compound & space group & functional & result & expt. \\
\hline
cubic YScNiRu intermetallic & F-43m & r²SCAN & unscreened free-carrier plasma energy ħω_p 3.98 eV; lowest plasmon excitation energy 12.25 eV; plasmonic figure of merit −ε′/ε″ at 633 nm 0.25; solar-weighted absorptance of an optically thick sample 42 %; visible light transmittance of a 10 nm film 37 %; average interband ε₂ between 800 and 2500 nm 45 & - \\
rhombohedral KEuS2 (potassium europium sulfide) & R-3m & r²SCAN+rVV10 & unscreened free-carrier plasma energy ħω_p 1.27 eV; minimum unscreened plasma energy over polarizations 0.38 eV; lowest plasmon excitation energy 12.38 eV; solar-weighted absorptance of an optically thick sample 84 %; visible light transmittance of a 10 nm film 86 %; width of the hyperbolic region 0.16 eV & - \\
Ta4Fe3 & P6/mmm & r²SCAN & unscreened free-carrier plasma energy ħω_p 4.18 eV; minimum unscreened plasma energy over polarizations 3.72 eV; lowest plasmon excitation energy 21.85 eV; solar-weighted absorptance of an optically thick sample 37 %; visible light transmittance of a 10 nm film 15 %; width of the hyperbolic region 0.00 eV & - \\
MoNi3Pd3 & P63/m & r²SCAN & unscreened free-carrier plasma energy ħω_p 2.18 eV; minimum unscreened plasma energy over polarizations 2.10 eV; lowest plasmon excitation energy 8.90 eV; plasmonic figure of merit −ε′/ε″ at 633 nm 0.28; solar-weighted absorptance of an optically thick sample 31 %; visible light transmittance of a 10 nm film 12 % & - \\
monoclinic Ca3Rh3Ge8 (calcium rhodium germanide) & C2/m & r²SCAN & unscreened free-carrier plasma energy ħω_p 2.98 eV; minimum unscreened plasma energy over polarizations 2.23 eV; lowest plasmon excitation energy 15.82 eV; plasmonic figure of merit −ε′/ε″ at 633 nm 0.04; solar-weighted absorptance of an optically thick sample 42 %; visible light transmittance of a 10 nm film 23 % & - \\
tetragonal Ba2ZnGa7 intermetallic & P-4m2 & r²SCAN & unscreened free-carrier plasma energy ħω_p 3.97 eV; minimum unscreened plasma energy over polarizations 2.79 eV; lowest plasmon excitation energy 12.03 eV; solar-weighted absorptance of an optically thick sample 39 %; visible light transmittance of a 10 nm film 18 %; width of the hyperbolic region 0.00 eV & - \\
rhombohedral Sc4Ru2RhGa intermetallic & R-3m & r²SCAN & unscreened free-carrier plasma energy ħω_p 4.16 eV; lowest plasmon excitation energy 13.30 eV; plasmonic figure of merit −ε′/ε″ at 633 nm 0.18; solar-weighted absorptance of an optically thick sample 42 %; visible light transmittance of a 10 nm film 36 %; width of the hyperbolic region 0.00 eV & - \\
YbPt4Hg & F-43m & r²SCAN & unscreened free-carrier plasma energy ħω_p 4.40 eV; solar-weighted absorptance of an optically thick sample 40 %; visible light transmittance of a 10 nm film 19 %; average interband ε₂ between 800 and 2500 nm 37 & - \\
Zr3TaC2N2 & R-3m & r²SCAN & unscreened free-carrier plasma energy ħω_p 6.70 eV; minimum unscreened plasma energy over polarizations 6.42 eV; lowest plasmon excitation energy 16.71 eV; plasmonic figure of merit −ε′/ε″ at 633 nm 2.4; solar-weighted absorptance of an optically thick sample 29 %; visible light transmittance of a 10 nm film 73 % & - \\
orthorhombic Y3PSe2 & Immm & r²SCAN & unscreened free-carrier plasma energy ħω_p 4.78 eV; minimum unscreened plasma energy over polarizations 3.56 eV; lowest plasmon excitation energy 2.08 eV; width Δ(ħω) of the transparency band above the plasmon 0.41 eV; plasmonic figure of merit −ε′/ε″ at 633 nm 0.45; solar-weighted absorptance of an optically thick sample 49 % & - \\
tetragonal MnNi2InN (manganese nickel indium nitride) & P4/mmm & r²SCAN & unscreened free-carrier plasma energy ħω_p 3.24 eV; lowest plasmon excitation energy 14.44 eV; solar-weighted absorptance of an optically thick sample 50 %; visible light transmittance of a 10 nm film 30 %; width of the hyperbolic region 0.00 eV; average interband ε₂ between 800 and 2500 nm 24 & - \\
tetragonal Ni2PdCu intermetallic & P4/mmm & r²SCAN & unscreened free-carrier plasma energy ħω_p 6.43 eV; plasmonic figure of merit −ε′/ε″ at 633 nm 0.63; solar-weighted absorptance of an optically thick sample 29 %; visible light transmittance of a 10 nm film 26 %; width of the hyperbolic region 0.00 eV; average interband ε₂ between 800 and 2500 nm 39 & - \\
cubic ScAu2Sn intermetallic & Fm-3m & r²SCAN & unscreened free-carrier plasma energy ħω_p 6.32 eV; lowest plasmon excitation energy 12.42 eV; plasmonic figure of merit −ε′/ε″ at 633 nm 0.59; solar-weighted absorptance of an optically thick sample 33 %; visible light transmittance of a 10 nm film 27 %; average interband ε₂ between 800 and 2500 nm 35 & - \\
orthorhombic AcNiSn2 intermetallic & Cmcm & r²SCAN & unscreened free-carrier plasma energy ħω_p 3.99 eV; minimum unscreened plasma energy over polarizations 3.31 eV; lowest plasmon excitation energy 12.64 eV; solar-weighted absorptance of an optically thick sample 48 %; visible light transmittance of a 10 nm film 28 %; width of the hyperbolic region 0.00 eV & - \\
Zr2Pd2CuAgIn2 & P-4m2 & r²SCAN & unscreened free-carrier plasma energy ħω_p 3.65 eV; minimum unscreened plasma energy over polarizations 3.53 eV; lowest plasmon excitation energy 12.89 eV; solar-weighted absorptance of an optically thick sample 50 %; visible light transmittance of a 10 nm film 36 %; width of the hyperbolic region 0.00 eV & - \\
tetragonal ZrPd7Ge2 (zirconium palladium germanide) & I4/mmm & r²SCAN & unscreened free-carrier plasma energy ħω_p 4.06 eV; minimum unscreened plasma energy over polarizations 3.29 eV; solar-weighted absorptance of an optically thick sample 44 %; visible light transmittance of a 10 nm film 13 %; width of the hyperbolic region 0.00 eV; average interband ε₂ between 800 and 2500 nm 20 & - \\
orthorhombic Mg8RuCu2 intermetallic & Immm & r²SCAN & unscreened free-carrier plasma energy ħω_p 4.46 eV; minimum unscreened plasma energy over polarizations 3.03 eV; lowest plasmon excitation energy 12.25 eV; plasmonic figure of merit −ε′/ε″ at 633 nm 0.39; solar-weighted absorptance of an optically thick sample 32 %; visible light transmittance of a 10 nm film 20 % & - \\
PdIn4 & P4/mmm & r²SCAN & unscreened free-carrier plasma energy ħω_p 7.33 eV; minimum unscreened plasma energy over polarizations 7.16 eV; lowest plasmon excitation energy 11.36 eV; plasmonic figure of merit −ε′/ε″ at 633 nm 1.2; solar-weighted absorptance of an optically thick sample 21 %; visible light transmittance of a 10 nm film 22 % & - \\
Ta2MnRh & P4/mmm & r²SCAN & unscreened free-carrier plasma energy ħω_p 5.01 eV; minimum unscreened plasma energy over polarizations 4.04 eV; lowest plasmon excitation energy 16.31 eV; solar-weighted absorptance of an optically thick sample 40 %; visible light transmittance of a 10 nm film 15 %; width of the hyperbolic region 0.00 eV & - \\
LaNiIn3 & I4mm & r²SCAN & unscreened free-carrier plasma energy ħω_p 4.52 eV; lowest plasmon excitation energy 11.76 eV; solar-weighted absorptance of an optically thick sample 43 %; visible light transmittance of a 10 nm film 24 %; width of the hyperbolic region 0.00 eV; average interband ε₂ between 800 and 2500 nm 28 & - \\
monoclinic RhPtBi4 intermetallic & P2_1/c & r²SCAN+rVV10 & unscreened free-carrier plasma energy ħω_p 3.32 eV; minimum unscreened plasma energy over polarizations 3.19 eV; lowest plasmon excitation energy 14.83 eV; plasmonic figure of merit −ε′/ε″ at 633 nm 0.07; solar-weighted absorptance of an optically thick sample 37 %; visible light transmittance of a 10 nm film 13 % & - \\
NbAgIn2 & P4/mmm & r²SCAN & unscreened free-carrier plasma energy ħω_p 4.12 eV; minimum unscreened plasma energy over polarizations 4.04 eV; lowest plasmon excitation energy 13.10 eV; solar-weighted absorptance of an optically thick sample 52 %; visible light transmittance of a 10 nm film 26 %; width of the hyperbolic region 0.00 eV & - \\
orthorhombic HoIrGe2 (holmium iridium germanide) & Immm & r²SCAN & unscreened free-carrier plasma energy ħω_p 3.33 eV; minimum unscreened plasma energy over polarizations 2.38 eV; lowest plasmon excitation energy 18.02 eV; solar-weighted absorptance of an optically thick sample 51 %; visible light transmittance of a 10 nm film 30 %; width of the hyperbolic region 0.00 eV & - \\
orthorhombic Y2InSi2 (yttrium indium silicide) & Pbam & r²SCAN & unscreened free-carrier plasma energy ħω_p 3.01 eV; minimum unscreened plasma energy over polarizations 2.77 eV; lowest plasmon excitation energy 14.52 eV; solar-weighted absorptance of an optically thick sample 44 %; visible light transmittance of a 10 nm film 20 %; width of the hyperbolic region 0.00 eV & - \\
tetragonal Ti4Ir5In intermetallic & P4/mmm & r²SCAN & unscreened free-carrier plasma energy ħω_p 4.70 eV; minimum unscreened plasma energy over polarizations 1.17 eV; lowest plasmon excitation energy 12.51 eV; solar-weighted absorptance of an optically thick sample 44 %; visible light transmittance of a 10 nm film 20 %; width of the hyperbolic region 0.00 eV & - \\
trigonal Ca2AuZn6 intermetallic & P-3m1 & r²SCAN & unscreened free-carrier plasma energy ħω_p 5.35 eV; minimum unscreened plasma energy over polarizations 4.93 eV; lowest plasmon excitation energy 11.37 eV; plasmonic figure of merit −ε′/ε″ at 633 nm 1.3; solar-weighted absorptance of an optically thick sample 23 %; visible light transmittance of a 10 nm film 26 % & - \\
body-centered cubic Rb & - & r²SCAN & unscreened free-carrier plasma energy ħω_p 3.82 eV; lowest plasmon excitation energy 3.34 eV; threshold photon energy ħω_ib for interband absorption 18.00 eV; width Δ(ħω) of the transparency band above the plasmon 14.67 eV; plasmonic figure of merit −ε′/ε″ at 633 nm 5.5; solar-weighted absorptance of an optically thick sample 16 % & plasma energy 3.65 eV (from optical plasma edge, core polarisation neglected) \\
tetragonal LaRh2Sn2 intermetallic & P4/nmm & r²SCAN & unscreened free-carrier plasma energy ħω_p 3.93 eV; minimum unscreened plasma energy over polarizations 2.43 eV; lowest plasmon excitation energy 13.12 eV; solar-weighted absorptance of an optically thick sample 43 %; visible light transmittance of a 10 nm film 32 %; width of the hyperbolic region 0.00 eV & - \\
tetragonal MgPt5Ag2 intermetallic & I4/mmm & r²SCAN & unscreened free-carrier plasma energy ħω_p 4.52 eV; minimum unscreened plasma energy over polarizations 3.36 eV; lowest plasmon excitation energy 23.89 eV; plasmonic figure of merit −ε′/ε″ at 633 nm 0.48; solar-weighted absorptance of an optically thick sample 31 %; visible light transmittance of a 10 nm film 19 % & - \\
trigonal Ca2MgAu6 intermetallic & P-3m1 & r²SCAN & unscreened free-carrier plasma energy ħω_p 5.03 eV; minimum unscreened plasma energy over polarizations 3.71 eV; plasmonic figure of merit −ε′/ε″ at 633 nm 1.1; solar-weighted absorptance of an optically thick sample 27 %; visible light transmittance of a 10 nm film 37 %; width of the hyperbolic region 0.00 eV & - \\
cubic Zr7Zn intermetallic & Fm-3m & r²SCAN & unscreened free-carrier plasma energy ħω_p 3.96 eV; lowest plasmon excitation energy 16.00 eV; plasmonic figure of merit −ε′/ε″ at 633 nm 0.69; solar-weighted absorptance of an optically thick sample 34 %; visible light transmittance of a 10 nm film 29 %; average interband ε₂ between 800 and 2500 nm 54 & - \\
tetragonal MgPt9In2 intermetallic & P4/mmm & r²SCAN & unscreened free-carrier plasma energy ħω_p 4.75 eV; minimum unscreened plasma energy over polarizations 4.03 eV; lowest plasmon excitation energy 22.88 eV; solar-weighted absorptance of an optically thick sample 36 %; visible light transmittance of a 10 nm film 13 %; width of the hyperbolic region 0.00 eV & - \\